{"formula": "Na₂CdSnTe₄", "sg": "I4̄, tetragonal", "xc": "DFT (r2SCAN)", "static permittivity": 9}
{"formula": "lead zirconate", "sg": "P2₁/m, monoclinic", "case": "external pressure of 12 GPa", "experimental value": "PbZrO3 (Pbam) at ambient pressure: static permittivity = 80 (ceramic, 298 K)", "xc": "DFT-PBEsol", "static permittivity": 25}
{"formula": "KBr2", "sg": "R-3m", "xc": "DFT (r2SCAN)", "static permittivity": 11}
{"formula": "magnesium telluride", "sg": "F4̄3m, cubic", "experimental value": "MgTe (β, wurtzite, P63mc): static permittivity = 6.1", "xc": "DFT-PBEsol", "static permittivity": 8}
{"formula": "TlCdBiCl6", "sg": "P312", "xc": "DFT (r2SCAN)", "static permittivity": 11}
{"formula": "ordered Ga₀.₅Al₀.₅Sb", "sg": "Pmm2, orthorhombic", "xc": "r²SCAN+D3(BJ)-ATM", "remark": "doubtful", "static permittivity": 13}
{"formula": "Ga₄SeSTe₄", "sg": "P1, triclinic", "xc": "DFT (r2SCAN)", "static permittivity": 11}
{"formula": "MgCdZn2Te4", "sg": "P-4m2", "xc": "DFT-PBEsol", "remark": "doubtful", "static permittivity": 11}
{"formula": "SrAlGaS₂Se₂", "sg": "Ama2, orthorhombic", "xc": "DFT-PBEsol", "static permittivity": 10}
{"formula": "NaBa₄CuC₂O₁₀", "sg": "I4̄2m, tetragonal", "case": "external pressure of 3 GPa", "xc": "DFT-PBEsol", "static permittivity": 14}
{"formula": "Ba₃SiS₅", "sg": "I4/mcm, tetragonal", "xc": "DFT-PBEsol", "static permittivity": 16}
{"formula": "Ac₂AsH₂Br", "sg": "P3̄m1, trigonal", "xc": "DFT (r2SCAN)", "static permittivity": 15}
{"formula": "CsRb₂Mg₃H₉", "sg": "R3m, rhombohedral", "xc": "DFT (r2SCAN)", "static permittivity": 8}
{"formula": "zinc sulfide", "sg": "P3m1, trigonal", "case": "+2% (112̄0) biaxial strain", "experimental value": "unstrained ZnS (phase not stated): static permittivity = 8.3 (300 K)", "xc": "DFT (r2SCAN)", "static permittivity": 9}
{"formula": "Lu₂OSeF₂", "sg": "R3̄m, rhombohedral", "case": "-1% (112̄0) biaxial strain", "xc": "DFT-PBEsol", "static permittivity": 15}
{"formula": "LiInSSe", "sg": "I212121", "case": "-3% uniaxial strain along [100]", "xc": "DFT-PBEsol", "static permittivity": 9}
{"formula": "cesium lithium sulfate", "sg": "F4̄3m, cubic", "xc": "DFT (r2SCAN)", "static permittivity": 5}
{"formula": "ScGaAlN₃", "sg": "P3m1, trigonal", "xc": "DFT-PBEsol", "static permittivity": 38}
{"formula": "MgInAlTe₄", "sg": "I4̄, tetragonal", "xc": "DFT-PBEsol", "static permittivity": 11}
{"formula": "indium phosphide", "sg": "P4₂/mnm, tetragonal", "experimental value": "InP (cubic, F-43m): static permittivity = 12.4", "xc": "r²SCAN+D3(BJ)-ATM", "remark": "doubtful", "static permittivity": 11}
{"formula": "Sr₄ZrPb₃O₁₂", "sg": "P1̄, triclinic", "case": "+1.6% biaxial strain in (010), no Poisson relaxation", "xc": "DFT-PBEsol", "remark": "doubtful", "static permittivity": 31}
{"formula": "LuMoO₄Cl", "sg": "P1̄, triclinic", "xc": "DFT (r2SCAN)", "static permittivity": 9}
{"formula": "YGa₂AlN₄", "sg": "I4̄, tetragonal", "xc": "DFT (r2SCAN)", "static permittivity": 11}
{"formula": "ScC3O6H3", "sg": "R3m", "xc": "DFT-PBEsol", "static permittivity": 11}